DFT results

RbCaYBr6 (P-31c, no. 163)
functional: r2SCAN + spin-orbit coupling
valence-band spin splitting Δ_v: 0.00 meV
coefficient α of the SOC-induced valence-band spin splitting: 0.00 eV Å
spin-orbit-induced spin splitting in the conduction band: 0.00 meV
spin-splitting parameter α of the conduction band: 0.00 eV Å

kyawthuite (BiSbO4) (C2/c, no. 15)
functional: r2SCAN + spin-orbit coupling
valence-band spin splitting Δ_v: 0.00 meV
coefficient α of the SOC-induced valence-band spin splitting: 0.00 eV Å
spin-orbit-induced spin splitting in the conduction band: 0.00 meV
spin-splitting parameter α of the conduction band: 0.00 eV Å

Ca3Ta2O8 (C2/c, no. 15)
functional: r2SCAN + spin-orbit coupling
valence-band spin splitting Δ_v: 0.00 meV
coefficient α of the SOC-induced valence-band spin splitting: 0.00 eV Å
spin-orbit-induced spin splitting in the conduction band: 0.00 meV
spin-splitting parameter α of the conduction band: 0.00 eV Å

Ba2Cu2ThS5 (C2/m, no. 12)
functional: r2SCAN + spin-orbit coupling
valence-band spin splitting Δ_v: 0.00 meV
coefficient α of the SOC-induced valence-band spin splitting: 0.00 eV Å
spin-orbit-induced spin splitting in the conduction band: 0.00 meV
spin-splitting parameter α of the conduction band: 0.00 eV Å

HfH2Te (R3m, no. 160)
functional: r2SCAN + spin-orbit coupling
valence-band spin splitting Δ_v: 170 meV
spin-orbit-induced spin splitting in the conduction band: 140 meV

C18H20Br2N4O6 (P-1, no. 2)
functional: r2SCAN + spin-orbit coupling
valence-band spin splitting Δ_v: 0.00 meV
coefficient α of the SOC-induced valence-band spin splitting: 0.00 eV Å
spin-orbit-induced spin splitting in the conduction band: 0.00 meV
spin-splitting parameter α of the conduction band: 0.00 eV Å

LiClO4 (Pnma, no. 62)
functional: r2SCAN + spin-orbit coupling
valence-band spin splitting Δ_v: 0.00 meV
coefficient α of the SOC-induced valence-band spin splitting: 0.00 eV Å
spin-orbit-induced spin splitting in the conduction band: 0.00 meV
spin-splitting parameter α of the conduction band: 0.00 eV Å

wurtz-stannite Ag2CdSiS4
functional: r2SCAN + spin-orbit coupling
valence-band spin splitting Δ_v: 1 meV
coefficient α of the SOC-induced valence-band spin splitting: 0.07 eV Å
spin-orbit-induced spin splitting in the conduction band: 0.00 meV

BaP2 (P21/c)
functional: r2SCAN + spin-orbit coupling
valence-band spin splitting Δ_v: 0.00 meV
coefficient α of the SOC-induced valence-band spin splitting: 0.00 eV Å
spin-orbit-induced spin splitting in the conduction band: 0.00 meV
spin-splitting parameter α of the conduction band: 0.00 eV Å

CsTiCl5 (Imm2, no. 44)
functional: r2SCAN + spin-orbit coupling
valence-band spin splitting Δ_v: 0.00 meV
spin-orbit-induced spin splitting in the conduction band: 2 meV

TlAlGeO4 (P31c, no. 159)
functional: r2SCAN + spin-orbit coupling
valence-band spin splitting Δ_v: 0.00 meV
spin-orbit-induced spin splitting in the conduction band: 0.00 meV
spin-splitting parameter α of the conduction band: 0.08 eV Å

CH6N8O5 (P21/m, no. 11)
functional: r2SCAN + spin-orbit coupling
valence-band spin splitting Δ_v: 0.00 meV
coefficient α of the SOC-induced valence-band spin splitting: 0.00 eV Å
spin-orbit-induced spin splitting in the conduction band: 0.00 meV
spin-splitting parameter α of the conduction band: 0.00 eV Å

C8H6BrN (P-1, no. 2)
functional: r2SCAN + spin-orbit coupling
valence-band spin splitting Δ_v: 0.00 meV
coefficient α of the SOC-induced valence-band spin splitting: 0.00 eV Å
spin-orbit-induced spin splitting in the conduction band: 0.00 meV
spin-splitting parameter α of the conduction band: 0.00 eV Å

Cs3Sr2PaSe6 (C2/m, no. 12)
functional: r2SCAN + spin-orbit coupling
valence-band spin splitting Δ_v: 0.00 meV
coefficient α of the SOC-induced valence-band spin splitting: 0.00 eV Å
spin-orbit-induced spin splitting in the conduction band: 0.00 meV
spin-splitting parameter α of the conduction band: 0.00 eV Å

CuMgCl3 (P21/m, no. 11)
functional: r2SCAN + spin-orbit coupling
valence-band spin splitting Δ_v: 0.00 meV
coefficient α of the SOC-induced valence-band spin splitting: 0.00 eV Å
spin-orbit-induced spin splitting in the conduction band: 0.00 meV
spin-splitting parameter α of the conduction band: 0.00 eV Å

Ca3YRhO6 (R-3c, no. 167)
functional: r2SCAN + spin-orbit coupling
valence-band spin splitting Δ_v: 0.00 meV
coefficient α of the SOC-induced valence-band spin splitting: 0.00 eV Å
spin-orbit-induced spin splitting in the conduction band: 0.00 meV
spin-splitting parameter α of the conduction band: 0.00 eV Å

GaPSeS3 (P1)
functional: r2SCAN + spin-orbit coupling
valence-band spin splitting Δ_v: 2 meV
coefficient α of the SOC-induced valence-band spin splitting: 0.08 eV Å
spin-orbit-induced spin splitting in the conduction band: 0.00 meV
spin-splitting parameter α of the conduction band: 0.06 eV Å

Rb2Sn3Br8 (C2/m, no. 12)
functional: r2SCAN + spin-orbit coupling
valence-band spin splitting Δ_v: 0.00 meV
coefficient α of the SOC-induced valence-band spin splitting: 0.00 eV Å
spin-orbit-induced spin splitting in the conduction band: 0.00 meV
spin-splitting parameter α of the conduction band: 0.00 eV Å

Cs2LiLaI6 (P-3m1)
functional: r2SCAN + spin-orbit coupling
valence-band spin splitting Δ_v: 0.00 meV
coefficient α of the SOC-induced valence-band spin splitting: 0.00 eV Å
spin-orbit-induced spin splitting in the conduction band: 0.00 meV
spin-splitting parameter α of the conduction band: 0.00 eV Å

Ba5Bi2OSe (P4/mmm, no. 123)
functional: r2SCAN + spin-orbit coupling
valence-band spin splitting Δ_v: 0.00 meV
coefficient α of the SOC-induced valence-band spin splitting: 0.00 eV Å
spin-orbit-induced spin splitting in the conduction band: 0.00 meV
spin-splitting parameter α of the conduction band: 0.00 eV Å

C6H6NO5P (Fdd2, no. 43)
functional: r2SCAN + spin-orbit coupling
valence-band spin splitting Δ_v: 0.00 meV
spin-orbit-induced spin splitting in the conduction band: 0.00 meV

KNaGe2Cl6 (C2/c, no. 15)
functional: r2SCAN + spin-orbit coupling
valence-band spin splitting Δ_v: 0.00 meV
coefficient α of the SOC-induced valence-band spin splitting: 0.00 eV Å
spin-orbit-induced spin splitting in the conduction band: 0.00 meV
spin-splitting parameter α of the conduction band: 0.00 eV Å

Na6SrBr8 (Fm-3m)
functional: r2SCAN + spin-orbit coupling
valence-band spin splitting Δ_v: 0.00 meV
coefficient α of the SOC-induced valence-band spin splitting: 0.00 eV Å
spin-orbit-induced spin splitting in the conduction band: 0.00 meV
spin-splitting parameter α of the conduction band: 0.00 eV Å

Sr3SF3 (R-3, no. 148)
functional: r2SCAN + spin-orbit coupling
valence-band spin splitting Δ_v: 0.00 meV
coefficient α of the SOC-induced valence-band spin splitting: 0.00 eV Å
spin-orbit-induced spin splitting in the conduction band: 0.00 meV
spin-splitting parameter α of the conduction band: 0.00 eV Å